Simulation summary

Compound & Symmetry & Case & Functional & Remark & Result \\
\hline
ZnSnCd2O4 & Pm, #6 & - & r2SCAN+D3(BJ) & doubtful: the gap is so narrow that the bands may be inverted & directionally averaged hole effective mass (harmonic mean) 0.465 mₑ \\
Al3Ga2P2As3 & R3m, #160 & - & LDA & - & directionally averaged hole effective mass (harmonic mean) 0.210 mₑ \\
hexagonal barium titanate & - & uniaxially strained by -1% along [0001] & PBE & - & directionally averaged hole effective mass (harmonic mean) 2.252 mₑ; ΔE vs. the undeformed cell 1.072 meV per atom; applied uniaxial stress (σ > 0 for tension) -2.598 GPa \\
SnMg2SiN4 & Aem2, #39 & - & SCAN & doubtful & directionally averaged hole effective mass (harmonic mean) 0.993 mₑ \\
Cd2ZnSeTe2 & Imm2 & - & LDA & - & directionally averaged hole effective mass (harmonic mean) 0.131 mₑ \\
SnCdO2 & P4/nmm, #129 & - & LDA & - & directionally averaged hole effective mass (harmonic mean) 0.642 mₑ \\
Zn3MgO4 & Pm, #6 & - & LDA & - & directionally averaged hole effective mass (harmonic mean) 0.607 mₑ \\
SnSSe & Cc, #9 & uniaxially strained by +1.6% along [010] & r2SCAN & doubtful & directionally averaged hole effective mass (harmonic mean) 0.633 mₑ \\
Cd5MgS6 & Cm & - & PBE+D3 & - & directionally averaged hole effective mass (harmonic mean) 0.365 mₑ \\
rhombohedral lanthanum gallate & - & uniaxially strained by +1.5% along [0001] & r2SCAN+D4 & doubtful & directionally averaged hole effective mass (harmonic mean) 1.640 mₑ \\
HZO (HfZrO4) & I4_1/a, #88 & uniaxially strained by +1% along [001] & PBE & doubtful & directionally averaged hole effective mass (harmonic mean) 1.311 mₑ \\
Si2GeO6 & C2, #5 & uniaxially strained by +1% along [010] & PBE & doubtful & directionally averaged hole effective mass (harmonic mean) 3.589 mₑ \\